When the band of the C-C stretch of CH bonded to two C and Ru (mixed with the bend of CH bonded to two C and Ru; the higher in wavenumber of 2 such; 2 modes per cell) at the reacting site before the step O-Ru(C5H5)* + HCOOH → O-Ru(O2CH)* + CpH (earlier: RuCp2 binds at O-H and loses Cp as CpH) on hydroxylated α-cristobalite SiO$_{2}$(101) (single silanols, 4.9 OH/nm²) (computational cell 1.6 nm² in area) is calculated with rev-vdW-DF2 (remark: such values missed their lab check in r2SCAN+rVV10), the intensity-weighted average harmonic wavenumber is 1341 cm⁻¹.